Compound & Symmetry & System & Method & Remark & Surface energy [J/m²] \\
\hline
Ti-Nb-Co compound Ti5NbCo4 & P4/mmm & (110) slab, 4.2 Å film & optB88-vdW & doubtful: it includes the strain energy of another functional's geometry & 2.07 \\
Sc3Se2Te2 & C2/m & (110) slab, 3.7 Å film & DFT-HSE06 & doubtful: it includes the strain energy of another functional's geometry & 0.60 \\
Sr-Ag-Ga compound SrAg3Ga2 & C2/m & (110) slab, 8.2 Å film & r2SCAN+SOC & doubtful: it includes the strain energy of another functional's geometry & 0.91 \\
Hf-Ni compound HfNi8 & I4/mmm & (110) slab, 10.7 Å film & DFT-HSE06 & doubtful: it includes the strain energy of another functional's geometry & 1.82 \\
Ta-Nb-Mo compound TaNb2Mo5 & I4/mmm & (100) slab, 11.2 Å film & DFT (LDA) & doubtful: it includes the strain energy of another functional's geometry & 3.21 \\
PtCuAl & F-43m & (110) surface, 4.1 Å film & r2SCAN+SOC & - & 1.34 \\
Y-Rh-Au compound YRhAu2 & I-4m2 & (100) slab, 10.4 Å film & DFT-r2SCAN & - & 1.42 \\
AuLaSSrTe2 & Cmcm & (010) slab, 21.6 Å film & DFT-r2SCAN & - & 0.57 \\
Mn-Co-Ni compound Mn6Co5Ni & Immm & (001) slab, 12.0 Å film & DFT-HSE06 & doubtful: it includes the strain energy of another functional's geometry & 1.17 \\
CHf3N4Zr2 & I4/mmm & (110) slab, 9.1 Å film & DFT-PBEsol & - & 1.71 \\
Mg-Ni-Au compound Mg4NiAu2 & R-3m & (10-10) slab, 5.2 Å film & HSEsol & doubtful: it includes the strain energy of another functional's geometry & 1.19 \\
Ti-Cu-Ga compound Ti4CuGa5 & P4/m & (110) slab, 8.8 Å film & DFT-PBEsol & - & 2.19 \\
Y-Rh-Pd compound Y6Rh5Pd & Cmmm & (010) slab, 14.4 Å film & DFT-HSE06 & doubtful: it includes the strain energy of another functional's geometry & 1.32 \\
Cd4HgSTe4 & R3m & (11-20) surface, 6.8 Å film & DFT-PBEsol & - & 0.26 \\
BaTiNiAs2 (barium titanium nickel arsenide) & I-4m2 & (100) slab, 8.0 Å film & r2SCAN+rVV10 & doubtful: it includes the strain energy of another functional's geometry & 1.24 \\
BaNiSb (barium nickel antimonide) & P213 & (110) slab, 9.7 Å film & MS0 & doubtful: it includes the strain energy of another functional's geometry & 0.63 \\